According to r2SCAN+rVV10, an unsupported 8-cation-layer (101) slab cleaved from ferroelectric o-Hf₀.₅Zr₀.₅O₂ (Pca21) (polar axis [001], Hf planes alternating with Zr planes, O → 2 Cl substitution at a coverage of 1 per 37 Å² on each surface) (remark: not checked against measurements; it may have no barrier to the lower form; only metastable) has an average nearest-neighbour bond length in cation plane 1 starting from the polarisation's positive face of 2.157 angstrom, an average nearest-neighbour bond length in cation plane 2 starting from the polarisation's positive face of 2.099 angstrom, an average nearest-neighbour bond length in cation plane 3 starting from the polarisation's positive face of 2.136 angstrom, an average nearest-neighbour bond length in cation plane 4 starting from the polarisation's positive face of 2.121 angstrom, an average nearest-neighbour bond length in cation plane 5 starting from the polarisation's positive face of 2.122 angstrom and an average nearest-neighbour bond length in cation plane 6 starting from the polarisation's positive face of 2.130 angstrom. According to r2SCAN with HSE06 band edges, Y-site Ir (Ir_Y) in rhombohedral YOF (remark: spin-orbit coupling matters here, and is left out; less sure for a partly filled d or f shell; the carriers may be the host's own; a charge may not be stable; the host's gap may be too narrow) has a (3+/2+) defect level above the top of the valence band of 0.89 eV and a (3+/2+) defect level below the bottom of the conduction band of 5.75 eV. At the r2SCAN+rVV10 level, (0001)-oriented wurtzite ZnO between short-circuited nitrogen-terminated VN(111) electrodes (8 cation layers thick, rock-salt VN strained to match the film, abrupt interfaces, single domain) (remark: not checked against measurements) shows a bulk-averaged out-of-plane polar cation–anion offset Δz_bulk of 0.63 angstrom. At the rev-vdW-DF2 level, the band of the symmetric C-H stretch of CH3 bonded to C (one mode per cell) at the reacting site after the step O-H* + ZnEt2 → O-ZnEt* + C2H6 on amorphous InGaZnO₄ with 6.9 OH/nm² (lateral cell size 1.2 nm²) (remark: not checked against measurements; one small patch, and a learned potential made the glass; the product may have lower forms) shows an infrared intensity per cell for polarization perpendicular to the surface of 7.3 km/mol. According to r2SCAN+rVV10 on rev-vdW-DF2 geometries, an ordered monolayer of the carboxylic acid C7H6O2 (R-COOH → RCOO* + ½ H2, R = phenyl) on clean ZrN(100) surface (Γ = 3.18 molecules nm⁻², 1/cell) (remark: not checked against measurements) has a reaction energy per molecule relative to the uncoated surface and gas-phase molecules (negative = favorable) of -3.45 eV and a substrate work function before coating of 2.28 eV. At the r2SCAN-D4/SMD//B3LYP-D4 level, aqueous H₂O₂ oxidation of Si(OH)F₂-CH₂SiH₃ at its Si-C bond (cluster model of SiC or SiCO) (3 additional explicit water molecules, 1 M etchant, stepwise oxidation) (remark: this method missed its lab check; the change with temperature is unreliable) shows a log10 of the Eyring rate constant per bond (s⁻¹) at 80 °C and 1 M etchant of -0.5. According to harmonic transition-state theory on rev-vdW-DF2, the reaction Ru(acac)2(CO)2* + O* → Ru(CH3C(O)CHC(CH2)O)(acac)(CO)2* + OH* on Ru(10-15) (acac: acetylacetonate) (remark: this method missed its lab check on barriers; a lower path, on which other bonds change too, may exist; the barrier may be far too high, as the path may not begin at the reactant's lowest pose) has a common logarithm of the rate constant of the forward reaction in s⁻¹ per site, at 200 °C and unit coverages of -2.6, a common logarithm of the rate constant of the forward reaction in s⁻¹ per site, at 300 °C and unit coverages of 0.0 and a common logarithm of the rate constant of the forward reaction in s⁻¹ per site, at 400 °C and unit coverages of 1.9. At the DFT-HSE06 level, vanadium (V, which isn't a vacancy) on Pb's site in PbZrO3 (space group Pbam) (on the 4h site with 8 O neighbours at a mean 2.73 Å) shows a nearest-neighbour V–O distance, charge state -2 of 2.06 angstrom and a V off-site displacement, q = -2 of 1.30 angstrom. At the ωB97X-D3(BJ) level, the gas-phase abstraction MoH2(EtCp)2 + OH → MoH(EtCp)2 + H2O shows a ΔS of reaction at 1 bar and 298 K of 7.7 J/(mol K) and a reaction zero-point energy change ΔE_ZPE of 8.2 kJ mol⁻¹. At the PW6B95-D3(BJ)//ωB97X-D3(BJ) level, gas-phase ligand exchange between GaH(CH₃)₂ and SiH₄ to form GaH₂(CH₃) and SiH₃CH₃ (remark: not checked against measurements) shows a Δ‡H at 298 K (singlet PES, referenced to separated reactants) of 107.1 kJ mol⁻¹. At the HSE06 + a hydrogenic model with r2SCAN's band mass level, an interstitial K atom (Kᵢ) in argutite (GeO₂) (remark: a lower state may be missing; the host's gap may be too narrow; this method missed its lab check) shows a (+/0) defect level above the top of the valence band of 3.75 eV and a (+/0) defect level below the bottom of the conduction band of 0.02 eV. According to DFT-r2SCAN, solute Sn atoms in HfC (space group Fm3̄m) (chemical-potential range limited by precipitation of the pure elements or by vacancies forming spontaneously, without other compounds as competing phases) (remark: not checked against measurements) has a Hf-rich equilibrium activation enthalpy of interstitial diffusion, with its most stable site as the zero of energy of 8.41 eV and a C-rich equilibrium activation enthalpy of interstitial diffusion, with its most stable site as the zero of energy of 9.85 eV. At the r2SCAN+rVV10 level, ZrO₂ (polar orthorhombic, No. 29) doped with Sc and V on 9.38% and 9.38% of the cation sites respectively (σ = 0, Zr₂₆Sc₃V₃O₆₄ SQS (one configuration), homogeneous P reversal through P4_2/nmc) (remark: this method missed its lab check; real films switch at far lower fields) shows a homogeneous-switching coercive field from the path's steepest slope, forward of 5.6 MV/cm and an Ec,int from the path's maximum slope, backward direction of 10.1 MV/cm. According to DFT-r2SCAN, an O atom (bonded to 2 In and 2 Zn; 2.55 Å from the defect) at interstitial H (charge -1; as H on metal; nearest metals In at 1.8 Å, In at 1.9 Å, Zn at 2.8 Å, Ga at 2.9 Å and Zn at 3.2 Å) in amorphous oxide with a metal composition of In:Ga:Zn = 5:1:3 (remark: such values missed their lab check; a learned potential made the glass; usually not the lowest form at this charge) has a ¹⁷O quadrupolar coupling constant C_Q of -0.91 MHz and an EFG asymmetry parameter η of 0.82. At the DFT-r2SCAN level, an O atom (bonded to 2 Ga and 1 Zn at 1.81 to 1.98 Å) in amorphous Ga-Zn oxide (Ga:Zn = 1:1) (defect-free, quenched sample 3) (remark: such values missed their lab check; a learned potential made the glass) shows a ¹⁷O quadrupolar coupling constant C_Q of 5.14 MHz and an EFG asymmetry parameter η of 0.57. According to RPBE on r2SCAN geometries, Na migration by the vacancy mechanism in AuAl2 (space group Fm-3m) (on Al's site, paired with a vacancy of Al) (remark: not checked against measurements; activation energies built on it missed their lab check) has a barrier to long-range 3D migration of 0.90 eV and a maximum saddle-point energy of the dopant-moving jumps, with the lowest dopant–vacancy pair as zero of 0.08 eV. According to DFT-r2SCAN, (010) cleavage of IrSi (space group Pnma) (MnP prototype, lattice parameters b < a < c, cut across a 1.63 Å interplanar gap, each side ending in Ir and Si) has a surface broken bond density Db of 28.8 per nm² and a constrained (uniaxial-strain) modulus M normal to the plane of 228 GPa. According to DD-RSH-CAM, Zn-site Ta (Ta_Zn) in Zn₃MgSe₄ (space group P4̄3m) (ordered phase of the alloy) has an emission bandwidth at room temperature for electron capture by a center of charge +2 of 0.34 eV. At the DFT-PBEsol level, the band of the twist of CH2 bonded to C and Si (mixed with the rock of CH3 bonded to C; the lower in wavenumber of 2 such; one mode per cell) at the reacting site after the step O-H* + Si(nPr)Cl3 → O-Si(nPr)Cl2* + HCl on (101)-oriented alpha-cristobalite SiO₂ with 4.9 Q3 Si-OH surface sites per nm² (lateral cell size 1.6 nm²) (remark: not checked against measurements; the product may have lower forms) shows an infrared intensity per cell for polarization perpendicular to the surface of 0.2 km/mol. At the HSE06 on r2SCAN geometries level, an O atom (neighbours Ga at 1.92 Å (which has 3 O), Zn at 1.96 Å (4 O), In at 2.06 Å (5 O), In at 2.31 Å (5 O); 2.42 Å from the defect) at an O vacancy with one H 2.9 Å away (charge 0; as H on metal; the missing O was bonded to 2 In, 1 Ga and 1 Zn; the metals nearest to the vacant site are Ga at 1.6 Å, In at 2.2 Å, In at 2.3 Å, Zn at 2.4 Å and Ga at 3.2 Å) in amorphous oxide with a metal composition of In:Ga:Zn = 3:1:1 (remark: not checked against measurements; a learned potential made the glass; the structure isn't a minimum in HSE06; it may ionize in a larger cell; this form is never the stable one in HSE06) shows a one-third of the trace of the ¹⁷O hyperfine tensor of -66.5 MHz, a principal ¹⁷O hyperfine coupling constant of smallest magnitude of -52.3 MHz, an oxygen-17 principal hyperfine parameter A of intermediate magnitude of -52.4 MHz and a ¹⁷O hyperfine tensor eigenvalue of greatest magnitude of -94.7 MHz. At the ωB97M-V//ωB97X-D3(BJ) level, the bimolecular gas-phase addition step HF + OsO₄ → OsO₃(OH)F (remark: not checked against measurements) shows an enthalpy change from reactants to products at 298 K of 54.3 kJ mol⁻¹, a ΔG of reaction at 100 °C and 1 bar of 100.9 kJ mol⁻¹, a ΔG of reaction at 200 °C and 1 bar of 113.5 kJ mol⁻¹, a ΔG of reaction at 300 °C and 1 bar of 126.1 kJ mol⁻¹ and a ΔG of reaction at 400 °C and 1 bar of 138.6 kJ mol⁻¹. At the DFT-HSE06 level, a Sc–vacancy defect pair (Sc_Ga–Va_Ga) in GaN (charge -1, spin 1, about Cs symmetry, nucleus: Ga with 4 N at 1.85 to 1.98 Å, 3.31 Å from the atom with the most spin, mean of 2 alike) shows a ⁶⁹Ga quadrupolar coupling constant CQ of -25.3 MHz, an EFG asymmetry parameter η of 0.32, a Voronoi spin population of the atom of -0.001 electrons, a local s-channel spin population (PAW-sphere projection) of -0.001 electrons, a p contribution to the site's PAW-sphere spin magnetisation of -0.001 electrons and a d-orbital spin population in the atom's PAW sphere of 0.001 electrons. At the r2SCAN+rVV10 level, the reaction O-H* + ZrCp(NMe2)3 → O-Zr(C5H5)(NMe2)2* + HNMe2 (first ligand exchange) on hydroxylated bixbyite In₂O₃(111) (3.4 bridging OH nm⁻²) (1.78 nm² slab cell) (remark: this method missed its lab check on barriers; a barrierless path may exist) shows an Ea from the adsorbed state of 0.05 eV, an ETS relative to separated reactants of -1.67 eV and an activation energy of the reverse reaction starting from the adsorbed products of 0.20 eV. At the RPBE//r2SCAN+rVV10 level, a neutral Bi atom on Si's site in clean Si(001)-2×1, with its top two layers of Ge (2.36 nm² cell) (remark: r2SCAN+rVV10 missed its lab check; includes a rearrangement of the surface; may include the trapping of the dopant's carrier; the reference's carrier lies at the surface, so it depends on that one's depth) shows an E(layer 3, under a dimer row) − E(layer 9) of -0.66 eV. At the rev-vdW-DF2 level, breakdown of Mo(CH₂CHCHCH₂)(CH₂CHCCH₂) already adsorbed on molybdenum (110) into Mo(CH₂CHCHCH₂)* and CH₂CHCCH₂* (remark: this method missed its lab check) shows an ETS − EIS, with the adsorbed reactant as initial state of 0.72 eV. According to DD-r2SCAN, Zr-site Ag (Ag_Zr) in m-ZrO₂ (total spin moment of 0 μB in the +1 charge state and 1 μB in the 0 charge state) (remark: the same atoms are lower as another defect; the spin is unsure; one charge is never the lowest (negative U); one vibration describes it poorly; such values missed their lab check) has an energy of the effective phonon mode at charge +1, 1D configuration coordinate for the +1/0 transition of 87 meV, a Huang-Rhys parameter for charge state 0, from the relaxed geometry of charge state +1 of 43 and an energy of the effective phonon mode at charge 0, 1D configuration coordinate for the +1/0 transition of 30 meV. According to ωB97M-V//ωB97X-D3(BJ), the reaction of SiF₂(NH₂)₂ with NH₃ to form SiF(NH₂)₃ and HF in the gas phase (remark: this method missed its lab check on activation energies; the saddle lies below the separated products) has a Δ‡H at 298 K (singlet PES, referenced to separated reactants) of 76.6 kJ mol⁻¹. At the r2SCAN on HSE06 geometries level, a Sr–Ta defect pair (Sr_Hf–Ta_Hf) in monoclinic HfO₂ (space group P2₁/c) (charge 0, spin 1/2, about C1 symmetry, nucleus: Ta with 7 O at 1.86 to 2.23 Å, part of the defect, 3.87 Å from the atom with the most spin) (remark: transition-metal guests' couplings missed their lab check; the isotropic part lacks core polarization; in a test radical the isotropic part was over 25% off the all-electron value) shows a dipolar hyperfine coupling constant of ¹⁸¹Ta (T in A∥ = a_iso + 2T) of 0.11 MHz. According to RPBE on r2SCAN geometries, Mg migration by the vacancy mechanism in Ti2AlC (space group P63/mmc) (on Al's site, paired with a vacancy of Al) (remark: the same calculation in r2SCAN missed its lab check) has an Ea for diffusion at constant cv of 0.79 eV. At the DFT-PBEsol level, substitutional Cl_Sc at the coincidence boundary between Al₃Sc (111) and Si-terminated 3C-SiC (111) (area per solute 1.16 nm², supercell with 4:13 surface cells, rotation angle 13.9°, in-plane strains in SiC of 4.1% and 4.1%) (remark: the same calculation in r2SCAN missed its lab check; an idealized interface, with no sites tried inside the SiC; the conductor would break within itself first) shows a change in Griffith work of interfacial separation per solute atom (Rice-Wang, negative if embrittling), solute on the Al₃Sc fracture surface of -0.64 eV. According to HSE06 on r2SCAN geometries, interstitially incorporated Sn in amorphous TiO₂ (in charge state +4, mean value across supercells) (remark: not checked against measurements; a learned potential made the glass; a lower path may be missing) has an effective migration barrier over 10 Å, measured from the lowest site of 3.03 eV. According to transition-state theory on r2SCAN on r2SCAN+rVV10 geometries, one HCl molecule in amorphous TiSi2O6 (remark: not checked against measurements; a learned potential made the glass; may hold only below about 10^5 Pa; for the intact gas, which may also react with the glass; uncertain by an order of magnitude or more; a real film may be far more permeable; in some cells counted from a lower form of the glass) has a base-10 logarithm of the dilute-gas permeability P in mol/(m s Pa) at 25 °C, median across 5 cells of -45.2.